First-principles data

skutterudite rhodium triarsenide, (100)-oriented surface, slab: large
functional: the study of adsorption in HSE06 (starting from r2SCAN's structures)
remark: on one of two sides that nearly tie
HSE06-calculated oxygen adsorption energy ΔE_O: 0.92 eV
difference in adsorption energies (C minus O) at the HSE06 level: 2.648 eV

Zr₃InC (Cmcm, orthorhombic), (010)-oriented surface
functional: DFT (r2SCAN)
work function φ: 3.95 eV